Computed values

AuCu (Pm-3m), +2.4% biaxial strain in the (001) plane by SG4 => density of states within about 0.2 eV of the Fermi level 0.307 states/eV per atom, mean Fermi velocity 10.48 10⁵ m/s, mean in-plane stress, positive in tension 0.067 GPa
C49 zirconium disilicide, pressure: 20 GPa by r2SCAN => density of states within about 0.2 eV of the Fermi level 0.165 states/eV per atom